According to r2SCAN+U+rVV10, Ca$_5$Mn$_2$O$_{12}$H$_8$ [P-1, No. 2] has a volume of 10.9 Å³ per atom. At the r2SCAN+rVV10 level, CsLiBeO2 [Pbcm] shows a volume of 15.7 Å³ per atom.